Calculated properties

At the r2SCAN+rVV10 level, a surface Ru atom (bonded to O and 9 Ru, and to F of the adsorbate; 1.1 Å below the adsorbate-free surface's top heavy atom) beside intact adsorbed MoF6 on Ru(0001)-(2×2) with 0.25 ML of O in hcp sites (adsorbed at a surface density of 0.99 × 10¹⁴ per cm²) (remark: partly dissociated, with a bond stretched by over 18%) shows a d_Ru-O of 2.02 angstrom, a shortest Ru–Ru bond length of 2.57 angstrom, a maximum bond distance r$_{max}$(Ru–Ru) of 2.87 angstrom and a Ru–F(ads) bond length of 2.14 angstrom. According to HSE06 on r2SCAN geometries, interstitial tantalum atom at a pure-edge Lomer dislocation in cubic silicon (space group Fd$\bar{3}$m, no. 227) (Burgers vector 1/2⟨110⟩, line along ⟨110⟩, glide plane (001), core structure: 5/7 ring, one defect per 15.4 Å of line) (remark: not checked against measurements; the crystal between the cell's cores is strongly sheared) has a charge transition level ε(0/-1) in the bulk, relative to the VBM of 0.98 eV. At the scalar-relativistic r2SCAN level, the isolated neutral Cr–Re diatomic system (screened-to-unscreened ratio of the internuclear potential, for the lowest state found) (remark: not checked against measurements) shows a screening function at r = 0.7 Å of 0.0182, a screening function at r = 0.8 Å of 0.0116 and a screening function at r = 0.9 Å of 0.00745. At the PBEsol on rescaled r2SCAN geometries level, an isolated 3.03 nm thick (111) slab of cubic IrAl intermetallic (space group Pm$\bar{3}$m, no. 221) (35-atomic-layer slab with two Al-terminated surfaces) (remark: not checked against measurements) shows a formation energy per atom relative to the bulk compound at 0 K (chemical potential of excess atoms taken from aluminum metal) of 0.080 eV per atom and a surface energy per nominal area at 0 K (excess atoms referenced to Al metal) of 1.44 J/m^2. At the transition-state theory on ωB97M-V//r2SCAN+rVV10 level, the reaction PH3 → PH2* + H* (with the H going to the surface's O) on OH-terminated amorphous Al$_2$O$_3$ (7.2 OH nm⁻²) (1.11 nm² periodic slab, gas held at 10 Pa) (remark: r2SCAN+rVV10 missed its lab check on sticking probabilities; includes a surface proton's move; one patch of a glass that a learned potential made; other bonds change too; the product can fall back, so it assumes a further step that takes 1 s; the slab has a lower form) shows a common logarithm of the net per-site reaction rate in s⁻¹ at 150 °C, competition from other reactions ignored of -13.7, a common logarithm of the net per-site reaction rate in s⁻¹ at 250 °C, competition from other reactions ignored of -13.1, a common logarithm of the net per-site reaction rate in s⁻¹ at 350 °C, competition from other reactions ignored of -12.7 and a common logarithm of the net per-site reaction rate in s⁻¹ at 450 °C, competition from other reactions ignored of -12.4. At the r2SCAN ΔSCF level, an O atom (neighbours Ga at 1.81 Å (which has 4 O), In at 2.06 Å (4 O), In at 2.15 Å (6 O); 3.75 Å from the defect) at interstitial H (charge -1; as H on metal; nearest metals In at 1.9 Å, In at 2.2 Å, Ga at 2.6 Å, Ga at 2.6 Å and Zn at 2.8 Å) in glassy InGaZnO$_4$ (remark: not checked against measurements; a learned potential made the glass; usually not the lowest form at this charge; without the cell's charged background, about 0.2 eV higher per unit of positive charge) shows an O 1s BE shift vs. mean O BE of the defect-free film of -0.27 eV. At the RPBE on r2SCAN geometries level, vacancy-mediated Al diffusion in tetragonal molybdenum disilicide (space group I4/mmm, no. 139) (Si sublattice, paired with V_Si, rich limits at the elemental references or the onset of spontaneous vacancy formation, other compounds not considered) (remark: the same calculation in r2SCAN missed its lab check; may not be converged with the cell's size; diffusion in real samples may be far faster) shows an activation energy for diffusion including vacancy formation in the molybdenum-rich limit of 2.13 eV and an activation energy for diffusion including vacancy formation in the silicon-rich limit of 2.82 eV. At the binary-encounter-Bethe (BEB) theory on Hartree-Fock orbitals with an ωB97M-V threshold level, gaseous GaHMe2 (name: hydridodimethylgallium) (remark: not checked against measurements) shows a total electron ionization (EI) cross-section maximum of 9.51 Å² and an electron energy at which the ionization cross section peaks of 72 eV. At the HSE06 on r2SCAN geometries level, a Zn atom (bonded to 4 O at 1.97 to 2.05 Å) (the higher in coupling of 2 such) in amorphous In-Ga-Zn oxide (In:Ga:Zn = 5:1:6) (defect-free, quenched sample 1) (remark: such values missed their lab check; a learned potential made the glass) shows a ⁶⁷Zn C_Q of 12.9 MHz. According to scalar-relativistic LDA, an isolated pair of neutral Cr and Y atoms (lowest electronic state found, head-on collision, by centre-of-mass energy) (remark: not checked against measurements) has a turning-point distance for a collision energy of 1000 eV of 0.577 angstrom and a turning-point distance for a collision energy of 3000 eV of 0.3981 angstrom. At the ωB97M-V/SMD//B3LYP-D4 level, the Si(SiH$_3$)$_3$-SiH$_3$ + CH3CO3H reaction (aqueous Si-Si oxidation, cluster model of Si) (oxidation by a one-step mechanism, 1 mol dm⁻³ etchant, 3 explicit water molecules added) (remark: this method missed its lab check; the change with temperature is unreliable) shows a largest free energy barrier at 80 °C measured from the reactants or any preceding minimum of 118.3 kJ mol⁻¹ and a log10 of the per-bond transition state theory rate in s⁻¹ at 80 °C in 1 M etchant of -4.6. According to LAK on r2SCAN geometries, an O atom (bonded to 2 In and 2 Ga at 1.88 to 2.31 Å) in amorphous In-Ga-O with In:Ga = 3:1 (undefected host, quenched structure no. 1) (remark: such values missed their lab check; a learned potential made the glass) has an oxygen-17 quadrupolar coupling C_Q of 2.45 MHz. At the rev-vdW-DF2 level, the reaction Ni(CH2CHCH2)(Cp)* → Ni(Cp)* + CH2CHCH2* on Ni-terminated δ-Ni2Si(100) (axes b < a < c) (remark: this method missed its lab check; the saddle is mainly another motion than the bond's breaking) shows an activation barrier relative to the adsorbed reactant of 0.18 eV and an apparent activation energy relative to the gas-phase reactant of -3.07 eV. At the HSE06 (relaxed in HSE06) level, F on O's site in amorphous In-Ga-Zn oxide (In:Ga:Zn = 3:1:1) (at an O site originally bonded to Zn at 2.00 Å, Zn at 2.06 Å, In at 2.12 Å, In at 2.21 Å) (remark: a learned potential made the glass; not checked against measurements; one site in one model) shows a (+/-) charge transition level below the CBM of -0.77 eV. According to transition-state theory on r2SCAN+rVV10, the reaction RuO4 → RuO3* + O* at a full inhibitor layer of butylphosphonic acid (bound by BuPO3H2 → PC4H10O3* + ½ H2; 5.4 per nm²), less one molecule per cell, on clean (111) facet of Cu (1.48 nm² periodic slab, gas held at 10 Pa) (remark: not checked against measurements; from a constrained structure, not a true saddle; the adsorbed precursor is ionized, so this holds only at about one per cell; the inhibitors move aside, over an unknown barrier; the reference layer relaxed to a lower form; the top may be a constrained point on the way into the layer; with estimated vibrations) has an Arrhenius activation energy referenced to the adsorbed state at 250 °C of 0.50 eV, a log10 of the attempt frequency for reaction from the adsorbed state in s⁻¹ at 250 °C of 12.1, a log10 of the first-order rate constant for reaction of the adsorbed species, in s⁻¹, at 250 °C of 7.2 and a lg(r$_f$ / s⁻¹) per site, reverse reaction excluded, T = 250 °C of 3.4. According to r2SCAN ΔSCF on HSE06 geometries, a Si atom (bonded to 4 O at 1.61 to 1.62 Å; 5.9 Å into the amorphous SiO2 from the interface) in a stack of 1.5% biaxially compressed SiO$_2$/Si(001) (remark: atoms' shifts narrowly missed their lab check; one small model of the interface; the frozen core made Si's shifts 12% too large in test molecules; includes this model's interface dipole) has a ΔBE(Si 2p) vs. the mean in the Si interior of 4.26 eV. According to r2SCAN meta-GGA, an O atom (bonded to 3 Ga; 3.20 Å from the defect) at an O vacancy (charge 0; the missing O was bonded to 2 Ga; nearest metals Ga at 1.3 Å, Ga at 1.6 Å, Ga at 3.0 Å, Ga at 3.5 Å and Ga at 3.7 Å) in glassy Ga$_2$O$_3$ (remark: such values missed their lab check; a learned potential made the glass; includes a lasting rearrangement of the glass) has an oxygen-17 quadrupolar coupling C_Q of 5.50 MHz and an EFG asymmetry parameter η of 0.66. According to RPBE//r2SCAN+rVV10, ethanol adsorbed on clean C54-TiSi$_2$(001) (simulation cell cross-section 1.57 nm²) (remark: not checked against measurements; the slab has a lower form) has an adsorption energy for molecular (undissociated) adsorption, negative if favorable of -0.49 eV. According to ωB97X-D3(BJ), gaseous ZnCl2(NH3)⁻ (doublet, anion of: amminedichlorozinc) has a center-to-ligand Zn-Cl separation of 2.346 angstrom, a r(Zn-N) of 2.245 angstrom, an angle subtended at Zn by two Cl atoms of 113 degrees and a ∠Cl–Zn–N of 89 degrees. At the r2SCAN + T-matrix and Boltzmann transport level, B-site W in zinc-blende boron phosphide (space group F$\bar{4}$3m, no. 216) (q = -1, no scattering by free electrons or holes) (remark: this method missed its lab check on dopants that give free carriers; rough, as it's largely extrapolated to long waves) shows a phononic thermal conductivity at room temperature with 1 × 10²¹ defects per cubic centimetre of 27.9 W/m-K. At the PBEsol (partly with r2SCAN force constants) + T-matrix and Boltzmann transport level, Ba on C's site in 3C-SiC (space group F-43m) (charge +4, no free-carrier scattering) (remark: the same calculation in r2SCAN missed its lab check on dopants that give free carriers; the defect's scattering is probably a little low; from a small supercell, whose images affect the defect strongly) shows a critical defect concentration for a 10% drop in κ$_L$ at room temperature of 2.2e+18 cm⁻³ and a critical defect concentration for a 50% drop in κ$_L$ at room temperature of 3.2e+19 cm⁻³. According to ωB97M-V//PBE0-D3(BJ), the gas-phase reaction Ta(SiH3)F4 → Ta(SiH3)F3 + F has a bond-breaking enthalpy at 298 K of 572.5 kJ mol⁻¹, a ΔG$_r$ at 298 K and 1 bar of 526 kJ mol⁻¹, a ΔG$_r$ at 500 K and 1 bar of 494 kJ mol⁻¹ and a ΔG$_r$ at 700 K and 1 bar of 462 kJ mol⁻¹. According to HSE06 on r2SCAN geometries, an O atom (bonded to 2 Ga and 1 Zn; 3.74 Å from the defect) at interstitial H (charge -1; as a hydroxyl; nearest metals Zn at 2.3 Å, Zn at 2.4 Å, Ga at 2.5 Å, In at 2.7 Å and In at 3.0 Å) in a-InGaZnO (In:Ga:Zn = 1:2:1) (remark: such values missed their lab check; a learned potential made the glass; metals trap two of the electrons, and in HSE06 such forms are almost never as stable as charge +1) has an oxygen-17 quadrupolar coupling C_Q of 5.69 MHz. At the r2SCAN-D4/SMD//B3LYP-D4 with no outer waters and a literature proton hydration energy level, the aqueous [Fe(C$_6$H$_4$O$_2$)(H$_2$O)$_4$]⁺/[Fe(C$_6$H$_4$O$_2$)(H$_2$O)$_4$] redox couple (ligand, in any protonation state: catecholate) (remark: the same calculation in ωB97M-V/SMD missed its lab check; the method's mean absolute error on like measurements is 0.26 V; a ligand is largely a radical, so the oxidation state is only formal) shows a standard redox potential (vs. SHE) of -0.39 V.